DFT results

MgHf$_4$In$_5$ in No. 123, neutral interstitial oxygen (O$_{\mathrm{i}}$), 40-atom simulation cell / OFR2 / density of states within about 0.4 eV of the Fermi energy 0.531 states/eV per atom
Hf$_2$RePt in No. 65 / HSE06 hybrid DFT / density of states within about 0.4 eV of the Fermi energy 0.368 states/eV per atom
Mn6Ga5 in P63/mmc / r2SCAN meta-GGA / density of states within about 0.4 eV of the Fermi energy 0.648 states/eV per atom / spin polarisation in the vicinity of the Fermi level -26.29 % / largest single-site spin moment (m$_{max}$) 3.109 μB
MgY$_2$Sn$_9$ in No. 123, neutral interstitial oxygen (O$_{\mathrm{i}}$), 24-atom simulation cell / r2SCAN+D3(BJ)-ATM / density of states within about 0.4 eV of the Fermi energy 0.421 states/eV per atom
Sc4Ir2Au in R-3m / r2SCAN meta-GGA / density of states within about 0.4 eV of the Fermi energy 0.513 states/eV per atom
Ca$_6$Mg$_2$N in No. 225, neutral vacant calcium site (VCa), 36-atom simulation cell / HSEsol / density of states within about 0.4 eV of the Fermi energy 0.642 states/eV per atom
TaMn$_4$Rh in No. 216, titanium substituting for manganese (TiMn), on 1 of 16 sublattice sites / r2SCAN meta-GGA (remark: doubtful: the average over energy may be far from the value at the Fermi level itself, and can even change the other way) / density of states within about 0.4 eV of the Fermi energy 1.126 states/eV per atom
Cr$_3$HfTi$_2$N$_6$ in No. 156, neutral vacant nitrogen site (VN) (site 2 of 6), 48-atom simulation cell / HSE06 hybrid DFT / density of states within about 0.4 eV of the Fermi energy 0.223 states/eV per atom / spin polarisation in the vicinity of the Fermi level 0.73 % / net spin magnetic moment per cell 32.68 μB / largest single-site spin moment (m$_{max}$) 2.683 μB